{"formula": "chalcopyrite GaAgTe2", "case": "p-type carriers", "xc": "HSE06 + SOC", "Seebeck coefficient at 900 K and a carrier concentration of 1e+18 cm⁻³ [μV/K]": 589, "Seebeck coefficient at 900 K and a carrier concentration of 1e+19 cm⁻³ [μV/K]": 395, "Seebeck coefficient at 900 K and a carrier concentration of 1e+20 cm⁻³ [μV/K]": 215, "Seebeck coefficient at 900 K and a carrier concentration of 1e+21 cm⁻³ [μV/K]": 82}
{"formula": "α-NbO2", "sg": "I41/a", "xc": "DFT (r2SCAN)", "band center of the strongest IR absorption [cm⁻¹]": 563, "intensity of the strongest IR band [km/mol]": 1903, "sum of IR intensities [km/mol]": 4481, "maximum polar-mode LO frequency ω_LO [cm⁻¹]": 767}
{"formula": "In2CuAgTe4", "sg": "I-42m", "case": "electrons in the conduction band", "xc": "r²SCAN + SOC", "remark": "The undoped crystal's own electrons and holes change the coefficient by 10 μV/K or more up to 10¹⁹ per cm³ at 600 K and up to 10¹⁹ at 900 K, and the second set's often at heavier doping and lower temperature too. Those values hang on the gap, and on giving electrons and holes the same relaxation time. r2SCAN usually makes a gap too narrow. HSE06 gives these bands a gap of 0.52 eV", "Seebeck coefficient at 600 K and a carrier concentration of 1e+18 cm⁻³ [μV/K]": -155, "Seebeck coefficient at 600 K and a carrier concentration of 1e+19 cm⁻³ [μV/K]": -187, "Seebeck coefficient at 600 K and a carrier concentration of 1e+20 cm⁻³ [μV/K]": -97}
{"formula": "Sr2Cu3O5", "sg": "Cmmm", "xc": "PBEsol+U", "optical dielectric constant": 8.22, "ionic contribution to the dielectric constant": 6.49, "index of refraction": 2.87, "birefringence Δn": 1.511, "reflectance in the transparent region below the gap": 0.233, "electronic polarizability [Å³ per formula unit]": 22.0}
{"formula": "TiZn2O4", "sg": "P4322", "xc": "DFT (r2SCAN)", "mass-specific isochoric heat capacity at 298 K [J/g·K]": 0.563}
{"formula": "MoO3", "sg": "P4/nmm", "case": "electrons in the conduction band", "xc": "r²SCAN + SOC", "remark": "The undoped crystal's own electrons and holes change the coefficient by 10 μV/K or more up to 10¹⁹ per cm³ at 300 K, up to 10²⁰ at 600 K and up to 10²⁰ at 900 K, and the second set's often at heavier doping and lower temperature too. Those values hang on the gap, and on giving electrons and holes the same relaxation time. r2SCAN usually makes a gap too narrow. HSE06 gives these bands a gap of 0.82 eV", "Seebeck coefficient at 900 K and a carrier concentration of 1e+18 cm⁻³ [μV/K]": -100, "Seebeck coefficient at 900 K and a carrier concentration of 1e+19 cm⁻³ [μV/K]": -102, "Seebeck coefficient at 900 K and a carrier concentration of 1e+20 cm⁻³ [μV/K]": -113, "Seebeck coefficient at 900 K and a carrier concentration of 1e+21 cm⁻³ [μV/K]": -40}
{"formula": "SnAg2BaTeS3", "sg": "P1", "xc": "r²SCAN+rVV10", "average on-site force constant of Ag [N/m]": 52, "average on-site force constant of Ba [N/m]": 54, "average on-site force constant of Sn [N/m]": 215, "average on-site force constant of Te [N/m]": 105, "average on-site force constant of S [N/m]": 104}
{"formula": "ordered Ge0.25Si0.75O2", "sg": "P3221", "xc": "DFT (r2SCAN)", "thermal expansion contribution to the band gap temperature coefficient at room temperature [meV/K]": -0.07, "band gap shift due to zero-point lattice expansion [meV]": -24, "thermal expansion contribution to the band gap renormalization at room temperature (including zero-point expansion) [meV]": -34}
{"formula": "Ta4Sr5O15", "sg": "P-3c1", "case": "at 600 K", "xc": "DFT (r2SCAN)", "percentage ratio of third-order to harmonic forces under classical thermal sampling": 20, "four-phonon scattering as a percentage of all scattering of heat-carrying phonons": 16, "tunnelling contribution as a percentage of thermal conductivity": 46}
{"formula": "Ga2Cs4Se5", "sg": "P-1", "xc": "r²SCAN+rVV10", "max. phonon frequency [cm⁻¹]": 284, "highest longitudinal-optic mode frequency at the Brillouin zone centre [cm⁻¹]": 284, "first moment of the normalized phonon density of states [cm⁻¹]": 107, "Debye temperature from the first moment of the phonon density of states [K]": 206, "largest phonon band gap [cm⁻¹]": 26, "zero-point energy [meV atom⁻¹]": 20.0}
{"formula": "PdRb2I2Br4", "sg": "I4/mmm", "xc": "r²SCAN + SOC", "remark": "The undoped crystal's own electrons and holes change the coefficient by 10 μV/K or more up to 10¹⁸ per cm³ at 300 K, up to 10¹⁹ at 600 K and up to 10²⁰ at 900 K, and the second set's often at heavier doping and lower temperature too. Those values, of which some even have their sign reversed, hang on the gap, and on giving electrons and holes the same relaxation time. r2SCAN usually makes a gap too narrow. HSE06 gives these bands a gap of 0.85 eV", "thermopower S (undoped, T = 300 K) [μV/K]": -459, "thermopower S (undoped, T = 600 K) [μV/K]": -297, "thermopower S (undoped, T = 900 K) [μV/K]": -246}
{"formula": "Y4Te2SeS4", "sg": "C2/m", "case": "electrons in the conduction band", "xc": "r²SCAN + SOC", "Seebeck coefficient at 600 K and a carrier concentration of 1e+18 cm⁻³ [μV/K]": -699, "Seebeck coefficient at 600 K and a carrier concentration of 1e+19 cm⁻³ [μV/K]": -501, "Seebeck coefficient at 600 K and a carrier concentration of 1e+20 cm⁻³ [μV/K]": -305, "Seebeck coefficient at 600 K and a carrier concentration of 1e+21 cm⁻³ [μV/K]": -111}
{"formula": "C24H20BRb", "sg": "I-42m", "xc": "r²SCAN and r²SCAN+rVV10", "static ε_r": 3}
{"formula": "rhombohedral CsGeCl3", "sg": "R3m", "xc": "r²SCAN and r²SCAN+rVV10", "remark": "signs depend on the cell's orientation", "ionic contribution to the clamped EO tensor element r51 [pm/V]": -17.8, "ionic contribution to the clamped EO tensor element r33 [pm/V]": -10.6, "ionic contribution to the clamped EO tensor element r22 [pm/V]": 11.2, "ionic contribution to the clamped EO tensor element r13 [pm/V]": -8.45}
{"formula": "Cu2ZnZrS4", "sg": "I-42m", "xc": "DFT (r2SCAN)", "main Raman peak position [cm⁻¹]": 362, "percent of the area under the Raman spectrum due to the strongest band": 42, "Raman efficiency (strongest line) [×10⁻⁹ per cm per sr]": 3300, "spectrally integrated Raman efficiency (all bands) [×10⁻⁹ per cm per sr]": 7700, "orientationally averaged clamped-ion permittivity": 8.14}
{"formula": "SrAs", "sg": "P-62m", "xc": "r²SCAN and r²SCAN+rVV10", "remark": "signs depend on the cell's orientation", "r11 (electronic contribution) [pm/V]": 0.44}